First-principles data

Formula	Space group	Case	Functional	Remark	Enthalpy of formation [eV/atom]	observed
scandium carbide (Sc₄C₃)	R3̄m	-	PBEsol	-	-0.34	-
scandium indium aluminum nitride (ScIn₂AlN₄)	C2	-	PBE	-	-0.46	-
barium manganese fluoride (Ba₂Mn₇F₁₈)	P1̄	-	PBE+U	-	-3.23	-
potassium manganese hydride (KMnH₃)	Pm3̄m	FM ordering	r2SCAN	doubtful: it includes the strain energy of another functional's geometry	-0.14	-
scandium aluminum nitride (Sc₅AlN₆)	Cm	-	PBE	doubtful: it includes the strain energy of another functional's geometry	-1.69	-
HfSiO4	Fmmm	-	r2SCAN	-	-3.24	HfSiO4 (hafnon (zircon structure), I41/amd): formation enthalpy = -2050.6 kJ/mol (298 K, drop solution calorimetry)
gold platinum tin oxide (Au₂PtSnO₄)	P3̄m1	-	MACE-MPA-0 (machine-learned potential)	-	-0.62	-
tantalum lead selenide (TaPbSe₂)	P6̄m2	-	PET-OMAD-S (machine-learned potential)	-	-0.69	-
CoSi (cobalt monosilicide)	P6₃/mmc	-	SevenNet-l3i5 (machine-learned potential)	-	0.06	CoSi (P213): formation enthalpy = -100 kJ/mol (298 K)
CdS₆Sb₂Ti	R3	-	PBEsol	-	-0.62	-
Ge₄PbSi₃	Pm	-	PBE	-	0.17	-
Ge3Hf3N8	Pm	-	WC	-	-0.95	-
iron copper manganese oxide (FeCuMn₄O₈)	F4̄3m	-	PBEsol	-	-1.52	-
CGe₇	C2/m	-	PBEsol	-	0.28	-
yttrium tantalum chloride (YTaCl₈)	P2	-	PBEsol	doubtful: it includes the strain energy of another functional's geometry	-1.85	-
C₂NbSi	P6₃mc	-	MACE-MPA-0 (machine-learned potential)	-	0.07	-